Calculated properties

Sc<sub>3</sub>Te<sub>2</sub>Se [C2/m, #12] by DFT-r2SCAN (remark: metallic, and in good metals electrons carry most of the heat) → Pugh ratio (K/G) 1.90, v<sub>l</sub> 4.71 km s⁻¹, transverse acoustic velocity 2.62 km s⁻¹, mean sound speed 2.92 km s⁻¹, Debye temperature 302 K, κ<sub>ph</sub>,min 0.67 W/(m K)
ThSnI<sub>6</sub> [P-31c, #163] by r²SCAN+rVV10 → Pugh ratio (K/G) 2.08, v<sub>l</sub> 2.42 km s⁻¹, transverse acoustic velocity 1.31 km s⁻¹, mean sound speed 1.46 km s⁻¹, Debye temperature 124 K, κ<sub>ph</sub>,min 0.23 W/(m K)